Q: What does r2SCAN give for larnite (dicalcium silicate)?
A: The magnetic moment per atom is 0.00 μB/atom.

Q: What does r2SCAN give for Cu$_{3}$KSe$_{2}$ [C2/m]?
A: The magnetic moment per atom is 0.00 μB/atom.

Q: What does r2SCAN give for FeWP [Pnma] (remark: the magnetic order is undecided)?
A: The magnetic moment per atom is 0.00 μB/atom.

Q: What does r2SCAN+rVV10 give for sodium disilicate [Cc]?
A: The magnetic moment per atom is 0.00 μB/atom.

Task: estimate the r2SCAN result for TaNaH$_{4}$ [R$\bar{3}$m].
Answer: magnetic moment per atom 0.00 μB/atom

Task: estimate the r2SCAN result for ordered ZrSb$_{0.5}$P$_{0.5}$ [P6$_{3}$/mmc].
Answer: magnetic moment per atom 0.00 μB/atom

Task: estimate the r2SCAN result for Lu2HgS4 [Fd-3m].
Answer: magnetic moment per atom 0.00 μB/atom

Q: What does r2SCAN give for Rh3Sb [Pm-3m]?
A: The magnetic moment per atom is 0.00 μB/atom.

Q: What does r2SCAN give for tin monosulfide [P6$_{3}$/mmc]?
A: The magnetic moment per atom is 0.00 μB/atom.

Task: estimate the HSE06 result for Sn$_{2}$AlCuAs$_{4}$ [I$\bar{4}$].
Answer: magnetic moment per atom 0.00 μB/atom

Task: estimate the r2SCAN result for NiSi [P-62m] (remark: the magnetic order is undecided).
Answer: magnetic moment per atom 0.06 μB/atom

Q: What does r2SCAN give for TiRbIO$_{6}$ [P312]?
A: The magnetic moment per atom is 0.00 μB/atom.